First-principles data

Ta$_{3}$W$_{4}$Mo(110) slab (P4/mmm), film thickness 6.8 Å by PBEsol => surface energy 3.36 J/m²
K$_{2}$LiScCl$_{6}$(100) slab (I4/m), film thickness 13.8 Å by HISS (remark: doubtful: it includes the strain energy of another functional's geometry) => surface energy 0.28 J/m²
ScRh3 (Pm-3m), (111) surface, 9.0 Å film by optB88-vdW (remark: doubtful: it includes the strain energy of another functional's geometry) => surface energy 2.04 J/m²
BaAgZn$_{2}$(11-20) slab (R-3m), film thickness 9.0 Å by r2SCAN => surface energy 0.68 J/m²
Ni$_{4}$Zn$_{3}$Ge(100) slab (I4/mmm), film thickness 3.8 Å by MACE-MPA-0 (machine-learned potential) => surface energy 1.28 J/m²
Sr$_{2}$SnS$_{3}$(001) slab (C2/c), film thickness 4.0 Å by r2SCAN+rVV10 => surface energy 0.71 J/m²
RhAl$_{8}$(001) slab (I4/mmm), film thickness 7.9 Å by HSEsol (remark: doubtful: it includes the strain energy of another functional's geometry) => surface energy 1.23 J/m²
ordered Ga$_{0.8}$Al$_{0.2}$P$_{0.6}$Sb$_{0.4}$(010) slab (Cm), film thickness 4.0 Å by optPBE-vdW (remark: doubtful: it includes the strain energy of another functional's geometry) => surface energy 0.57 J/m²
SrHOBr(11-20) slab (P6$_{3}$mc), film thickness 10.4 Å by PBEsol => surface energy 0.42 J/m²
Ca$_{3}$N$_{2}$ (calcium nitride) (P-3m1), (10-11) surface, film thickness 8.9 Å by HSE06 => surface energy 0.73 J/m²
CuSn$_{2}$(111) slab (Fm-3m), film thickness 11.1 Å by LDA (remark: doubtful: it includes the strain energy of another functional's geometry) => surface energy 0.66 J/m²
La$_{2}$O$_{3}$ (lanthanum oxide) (R-3c), (0001) surface, film thickness 5.1 Å by PBEsol => surface energy 0.93 J/m²
Y$_{3}$Cu$_{2}$(100) slab (Cmmm), film thickness 4.4 Å by PBEsol => surface energy 1.19 J/m²
LaTeSe2O (P4/nmm), (101) surface, 7.9 Å film by r2SCAN-L (remark: doubtful: it includes the strain energy of another functional's geometry) => surface energy 0.60 J/m²
Co$_{3}$AlSi$_{5}$(110) slab (C2/c), film thickness 9.7 Å by LDA (remark: doubtful: it includes the strain energy of another functional's geometry) => surface energy 2.41 J/m²
Li$_{2}$SrSnSe$_{4}$(100) slab (I-42m), film thickness 10.5 Å by PET-MAD-S 1.6+D3(BJ) (machine-learned potential) => surface energy 0.47 J/m²
CaZrP2 (R3m), (11-20) surface, 9.4 Å film by PBEsol => surface energy 1.26 J/m²
Ba$_{3}$CaMg(001) slab (Cmcm), film thickness 6.2 Å by PBEsol => surface energy 0.36 J/m²
VMo$_{2}$CrN$_{4}$(11-20) slab (P3m1), film thickness 5.5 Å by MACE-MPA-0 (machine-learned potential) => surface energy 1.84 J/m²
Ta$_{2}$Pt(110) slab (I4/mmm), film thickness 9.9 Å by EAM (force field) => surface energy 2.00 J/m²
Ga3P2As (C2/m), (100) surface, 11.8 Å film by OFR2 (remark: doubtful: it includes the strain energy of another functional's geometry) => surface energy 0.80 J/m²
Mg$_{2}$Si (magnesium silicide) (P4/nmm), (100) surface, film thickness 4.1 Å by mBEEF (remark: doubtful: it includes the strain energy of another functional's geometry) => surface energy 0.62 J/m²
Mn$_{4}$NiAuN$_{2}$(11-20) slab (P-6m2), film thickness 4.2 Å by SevenNet-0 (machine-learned potential) => surface energy 1.09 J/m²
Rb$_{2}$KAt$_{3}$(11-20) slab (P-3m1), film thickness 10.4 Å by BEEF-vdW (remark: doubtful: it includes the strain energy of another functional's geometry) => surface energy 0.20 J/m²
ordered In$_{0.25}$Al$_{0.75}$N(11-20) slab (R3m), film thickness 6.4 Å by r2SCAN => surface energy 1.88 J/m²
Hf2PtNiSi2 (R3m), (11-20) surface, 8.3 Å film by LDA (remark: doubtful: it includes the strain energy of another functional's geometry) => surface energy 2.44 J/m²
Au2CuZn4 (R-3m), (0001) surface, 13.6 Å film by HSEsol (remark: doubtful: it includes the strain energy of another functional's geometry) => surface energy 0.93 J/m²
Sr$_{5}$O$_{4}$(001) slab (I4/m), film thickness 10.4 Å by HISS+SOC (remark: doubtful: it includes the strain energy of another functional's geometry) => surface energy 0.39 J/m²
MgZrSe$_{2}$(10-10) slab (P6$_{3}$/mmc), film thickness 9.6 Å by r2SCAN => surface energy 1.07 J/m²
VIr$_{2}$(001) slab (I4$_{1}$/amd), film thickness 17.3 Å by PBEsol => surface energy 3.64 J/m²
NbV$_{5}$(10-10) slab (P-3m1), film thickness 3.7 Å by AM05 (remark: doubtful: it includes the strain energy of another functional's geometry) => surface energy 3.07 J/m²
Ta$_{5}$VMo$_{4}$(110) slab (P4/mmm), film thickness 9.0 Å by PBEsol => surface energy 2.87 J/m²